DFT results

Formula & Space group & Method & Compression modulus [GPa] \\
\hline
tetragonal Sr$_2$CuZn$_7$ & P-4m2 & r²SCAN & 57 \\
Sc4RhAl12 & Im-3m & r²SCAN & 99 \\
Ba3Bi2S7 & C2/m & r²SCAN+rVV10 & 36 \\
orthorhombic Ir$_2$CuAl$_8$ & Immm & r²SCAN & 142 \\